DFT results

AlYLa2O6 (No. 123) / HSE03 / theoretical electronic band gap 3.0 eV
Al2MnO4 spinel (No. 227), -1.6% (001) biaxial strain / r²SCAN / theoretical electronic band gap 3.2 eV
rock-salt LiI / GLLB-SC / theoretical electronic band gap 7.1 eV [experimental value: band gap = 6.1 eV (NaCl structure)]
Mg2SSe (P3m1) / HSE06@PBE / theoretical electronic band gap 3.7 eV
Co3Ag2Cu (P3m1), +1.6% biaxial strain in the (0001) plane, other dimensions held / GGA-PBE / theoretical electronic band gap 0.0 eV
CuBr, two-dimensional (2D) nanosheet, lattice fixed to that of CuI / HSE06 / theoretical electronic band gap 3.2 eV
PtAuGe2 (Pnnm) / GGA-PBEsol / theoretical electronic band gap 0.0 eV
Al4Ni4CoMn (No. 99) / GGA-PBE / theoretical electronic band gap 0.0 eV
PtHfS2Se2, two-dimensional (2D) nanosheet, biaxial in-plane strain ε = +1.6% / GGA-PBEsol / theoretical electronic band gap 0.6 eV
ordered Sn0.125Si0.375Ge0.5 (No. 38) / HSE06 / theoretical electronic band gap 0.6 eV
WCl6 (No. 229), +0.5% (001) biaxial strain / HSE06 / theoretical electronic band gap 2.6 eV
Sn6Cu2Ag3Co (No. 164) / LDA / theoretical electronic band gap 0.0 eV